r2SCAN+rVV10//rev-vdW-DF2 gives the reaction MoO2(acac)2(g) + 12/7 Al(CH3)3(g) → Mo(s) + 12/7 Al(acac)(CH3)2(g) + 2/7 Hacac(g) + 3/7 CHCCCH(g) + 2 H2O(g) (Hacac: acetylacetone (enol), acac: acetylacetonate) (remark: this method missed its lab check, putting depositions too far uphill) a reaction energy (electronic) of -0.41 eV, a Gibbs free energy of reaction at 200 °C and 1 bar partial pressure of each gas of -1.42 eV, a Gibbs free energy of reaction at 300 °C and 1 bar partial pressure of each gas of -1.63 eV and a Gibbs free energy of reaction at 400 °C and 1 bar partial pressure of each gas of -1.84 eV.
r2SCAN+rVV10//rev-vdW-DF2 gives the reaction Ru(C6H6)(chd)(g) → Ru(s) + 5/3 C6H6(g) + C2H4(g) (chd: 1,3-cyclohexadiene) (remark: this method missed its lab check, putting depositions too far uphill) a reaction energy (electronic) of -0.69 eV, a Gibbs free energy of reaction at 200 °C and 1 bar partial pressure of each gas of -2.05 eV, a Gibbs free energy of reaction at 300 °C and 1 bar partial pressure of each gas of -2.31 eV and a Gibbs free energy of reaction at 400 °C and 1 bar partial pressure of each gas of -2.57 eV.